Calculated properties

## rhodium metal (Rh) (#225), close-packed ledge of type A, with a fourfold microfacet, on (111)-oriented surfaces, one atomic layer in height, derived from (112) without reconstruction, steps separated by terraces of width 6.2 Å
GGA-PBEsol results
reduction in step energy per period due to relaxation: 69 meV
total coordination deficit per step period relative to the terraces (r$_{cut}$ = 3.20 Å): 2
repeat distance along the step: 2.67 Å
step height h: 2.18 Å

## TiN (Fm-3m), B step (close-packed, with a triangular microfacet) on the N-ended (111) surface, unreconstructed, one layer high, from the vicinal (553) surface with terraces 11.2 Å wide, second lowest-energy edge termination in PBEsol at midway chemical potentials, whose least coordinated atom is N with 2 neighbours, with 0.33 more N atoms per period than the crystal and its terraces would have
GGA-PBEsol results
remark: may include a rearrangement that the flat terrace's cell can't make
reduction in step energy per period due to relaxation: 176 meV